First-principles data

[r2SCAN] Ga replacing As near the interface of Al2O3 on As-terminated GaAs(001), 3.4 Å into the GaAs from interface 2, the lower As-terminated (001) face of GaAs against Al2O3, at a site bonded to 4 Ga (remark: one site in one model; the same calculation in HSE06 missed its lab check): (-1/-2) charge transition level above the VBM of GaAs = 0.59 eV
[HSE06] near-interfacial oxygen vacancy in the HfO2/GaAs(110) system, 0.8 Å into the amorphous HfO2 from interface 1, the upper (110) face of GaAs against HfO2, at a site bonded to 1 Ga + 2 Hf (remark: one site in one model; a metastable level; the glass itself may hold the carrier; not converged with the cell's size; this method missed its lab check): (0/-1) charge transition level above the VBM of GaAs = 1.15 eV, trap depth below the GaAs conduction band edge, 0/-1 transition = 0.10 eV, ε(0/-1) − E_VBM, a-HfO2 = 4.63 eV, trap level (0/-1) below EC of a-HfO2 = 0.92 eV, (-1/-2) charge transition level above the VBM of GaAs = 1.04 eV, trap depth below the GaAs conduction band edge, -1/-2 transition = 0.21 eV